At the LAK on r²SCAN geometries level, a Ga atom (bonded to 4 O at 1.81 to 1.90 Å) (the 2nd highest in coupling of 3 such) in a-InGaZnO (In:Ga:Zn = 1:4:1) (pristine, quenched model 6) (remark: such values missed their lab check; a learned potential made the glass; the sign means little, as η is near 1) shows a quadrupole coupling C_Q of ⁷¹Ga of 13.8 MHz.

At the DFT-r2SCAN level, a Ga atom (bonded to 4 O; 1.99 Å from the defect) at an O vacancy (charge 0; the missing O was bonded to 3 Ga; nearest metals Ga at 1.5 Å, Ga at 1.5 Å, Ga at 2.0 Å, Ga at 3.2 Å and Zn at 3.3 Å) in amorphous Ga-Zn oxide (Ga:Zn = 5:1) (remark: such values missed their lab check; a learned potential made the glass) shows a quadrupole coupling C_Q of ⁷¹Ga of 26.0 MHz and a field-gradient asymmetry η of 0.71.

At the DFT-r2SCAN level, a Ga atom (bonded to 5 O; 2.29 Å from the defect) at an O vacancy (charge +2; the missing O was bonded to 1 In, 2 Ga and 1 Zn; nearest metals In at 2.3 Å, Ga at 2.3 Å, Ga at 2.4 Å, Zn at 2.9 Å and Ga at 3.0 Å) in amorphous In-Ga-Zn oxide (In:Ga:Zn = 3:2:1) (remark: such values missed their lab check; a learned potential made the glass; the sign means little, as η is near 1) shows a quadrupole coupling C_Q of ⁷¹Ga of -22.3 MHz and a field-gradient asymmetry η of 0.99.

At the HSE06 on r²SCAN geometries level, a Ga atom (neighbours O at 1.82, 1.83, 1.88 and 1.96 Å; nearest metal Zn at 2.91 Å; 2.09 Å from the defect) at an O vacancy (charge +2; the missing O was bonded to 2 In and 1 Ga; nearest metals In at 2.0 Å, Ga at 2.1 Å, Ga at 2.5 Å, In at 2.7 Å and Ga at 3.3 Å) in InGaZnO4 (amorphous, quench rate = 3 K/ps) (remark: such values missed their lab check; a learned potential made the glass) shows a quadrupole coupling C_Q of ⁷¹Ga of 33.5 MHz and a field-gradient asymmetry η of 0.74.

At the DFT-r2SCAN level, a Ga atom (bonded to 4 O; 2.64 Å from the defect) at interstitial H (charge -1; as H on metal; nearest metals In at 1.8 Å, In at 1.9 Å, Ga at 2.6 Å, Ga at 3.0 Å and Ga at 3.1 Å) in amorphous In-Ga oxide (In:Ga = 1:2) (remark: such values missed their lab check; a learned potential made the glass; usually not the lowest form at this charge; includes a lasting rearrangement of the glass) shows a quadrupole coupling C_Q of ⁷¹Ga of 19.1 MHz and a field-gradient asymmetry η of 0.80.

According to LAK on r²SCAN geometries, a Ga atom (bonded to 4 O; 3.63 Å from the defect) at an O vacancy (charge 0; the missing O was bonded to 3 Ga; nearest metals Ga at 1.4 Å, Ga at 1.7 Å, Ga at 2.1 Å, Ga at 3.1 Å and Ga at 3.6 Å) in amorphous In-Ga-O with In:Ga = 1:5 (remark: such values missed their lab check; a learned potential made the glass) has a quadrupole coupling C_Q of ⁷¹Ga of 19.6 MHz.

At the HSE06 on r²SCAN geometries level, a Ga atom (bonded to 4 O; 3.72 Å from the defect) at an O vacancy holding two H (charge 0; as two H on metals; the missing O was bonded to 2 In and 1 Ga; nearest metals Ga at 1.7 Å, In at 2.2 Å, In at 2.2 Å, In at 3.6 Å and Ga at 3.7 Å) in amorphous In-Ga-O with In:Ga = 1:1 (remark: such values missed their lab check; a learned potential made the glass; the sign means little, as η is near 1) shows a quadrupole coupling C_Q of ⁷¹Ga of -20.0 MHz.

According to DFT-r2SCAN, a Ga atom (bonded to 4 O; 2.71 Å from the defect) at interstitial H (charge +1; as a hydroxyl; nearest metals Zn at 2.3 Å, Zn at 2.4 Å, Ga at 2.5 Å, Zn at 2.6 Å and Ga at 2.7 Å) in a-InGaZnO (In:Ga:Zn = 1:3:6) (remark: such values missed their lab check; a learned potential made the glass) has a quadrupole coupling C_Q of ⁷¹Ga of -8.9 MHz and a field-gradient asymmetry η of 0.87.